Calculated properties

clean Si(100)-p(2×2) (buckled dimers) + 13.5 F/nm², one impact of a neutral 25 eV Kr atom, incident along the normal, on a line that passes 0.72 Å from F 1.0 Å above the top and 1.81 Å from Si 0.2 Å below the top, slab at 0 K, at the moment of the greatest force on the projectile | RPBE on r2SCAN geometries (remark: not checked against measurements; one trajectory, not a mean) | system potential energy measured from that of the unperturbed target and the free projectile: 7.00 eV
β-Si3N4(0001), bare and reconstructed, one impact of a neutral 25 eV N atom, incident along the normal, on a line that passes 1.78 Å from N 0.8 Å below the top and 0.46 Å from Si 1.9 Å below the top, slab at 0 K, at the moment of the greatest force on the projectile | RPBE on r2SCAN geometries (remark: not checked against measurements; one trajectory, not a mean) | system potential energy measured from that of the unperturbed target and the free projectile: 16.19 eV